Boltzmann equation in PET-MAD, on a structure that the potential relaxed and DFT didn't run on monoclinic vanadium pentoxide (P2_1/m, #11), temperature: 300 finished: free path beyond which half of the heat is carried at 300 K by the Boltzmann equation in a learned potential = 12.3 nm